Simulation summary

G0W0@ωB97X-D3(BJ)//ωB97X-D3(BJ) predicts that gaseous Te(tBu)Cl (name: (tert-butyl)chlorotellurium) has an ionization energy of occupied level 1, counted from the highest, degenerate levels grouped of 8.0 eV.
r2SCAN+rVV10 predicts that a top In atom (originally bonded to 6 F) carrying 2 dmae (the surface has 2 F fewer; dmae = 2-dimethylaminoethoxide) on (01-12)-oriented InF3 surface (surface unit cell of 1.17 nm²) has a Bader atomic charge of In of 2.17 e, an overall QTAIM (Bader) charge of the ligands of -1.00 e, a displacement of the In atom toward the vacuum of -0.06 Å, a shortest surface bond of the In atom of 2.06 Å and a Nb(In–surface), remaining of 4.
optB86b-vdW on r2SCAN geometries predicts that scandium diffusion by exchange with a vacancy in Al3Ru2 (space group I4/mmm) (substitutional on the Ru site, paired with V_Ru) (remark: the same calculation in r2SCAN missed its lab check; a structure wasn't relaxed in its final electronic state; an upper bound) has an extrinsic diffusion activation energy (fixed vacancy concentration) of 2.61 eV.
rev-vdW-DF2 gives adsorbed Pt(CH2CHCH2)2 on Pt(111) (remark: this method missed its lab check on binding energies) a Gibbs free energy change on adsorption (harmonic) at 200 °C and 10 Pa of -1.80 eV, a Gibbs free energy change on adsorption (harmonic) at 300 °C and 10 Pa of -1.50 eV and a Gibbs free energy change on adsorption (harmonic) at 400 °C and 10 Pa of -1.20 eV.
harmonic transition-state theory on r2SCAN+rVV10//rev-vdW-DF2 predicts that the dissociation of adsorbed SiHCl3 into adsorbed SiHCl2 and Cl on F-covered, Si-terminated tetragonal WSi2(112) (14.5 F nm⁻²) (1.24 nm² surface supercell) (remark: the same calculation in rev-vdW-DF2 missed its lab check on clean surfaces' barriers; the layer has a lower arrangement that the search missed; the surface itself rearranges; counts from the reactant's rearranged layer; the top may be too high, as its layer is in a higher form than the reactant's; may include a further rebuilding of the surface; only an estimate, as no saddle converged) has a log10 of the unblocked reaction probability per gas-surface encounter at 300 °C (no blocking by the layer) of -23.3.
HSE06 gives the Li_Ga–Ca_Ga pair in beta-gallia (charge 0, spin 1/2, on the Ga site with 4 O at a mean 1.84 Å and the Ga site with 6 O at a mean 2.00 Å, about C1 symmetry, nucleus: Ga with 6 O at 1.92 to 2.18 Å, 2.18 Å from the atom with the most spin) (remark: the isotropic part lacks core polarization) a ⁶⁹Ga isotropic hyperfine coupling of -15.9 MHz and an axial hyperfine coupling constant b of ⁶⁹Ga (with A∥ = a + 2b) of 0.95 MHz.
optB88-vdW//rev-vdW-DF2 predicts that CH3CC on Ru/Si-terminated CsCl-type RuSi(110) precovered with 14.4 Si atoms per square nanometre (0.97 nm² surface supercell) (remark: the same calculation in rev-vdW-DF2 missed its lab check on clean surfaces) has a reaction energy of formation from gaseous CH4 and gaseous H2 of 3.49 eV and an adsorption energy penalty vs. the clean surface (positive = weaker binding) of -0.10 eV.
RPBE on r2SCAN geometries predicts that Ag_Al in platinum dialuminide (space group Fm-3m) (chemical potentials bounded by the elemental phases or spontaneous vacancy formation, competing compounds not considered) (remark: not checked against measurements) has a heat of solution of bulk silver at the Pt-rich limit of 0.20 eV and a heat of solution of bulk silver at the Al-rich limit of 1.52 eV.